Calculated properties

Within ωB97M-V//ωB97X-D3(BJ), the gas-phase dissociative ionization e⁻ + BMe2(NC4H8) → BMe(NC4H8)⁺ + CH3 + 2 e⁻ (ligand: pyrrolidino) (remark: not checked against measurements) is found to have a reaction threshold energy from thermochemistry at 0 K of 9.83 eV.
Within CCSD(T)//ωB97X-D3(BJ), the gas-phase dissociative electron attachment e⁻ + Sn(nBu)Cl2 → SnCl2 + nBu⁻ (remark: not checked against measurements) is found to have a reaction threshold energy from thermochemistry at 0 K of 0.89 eV.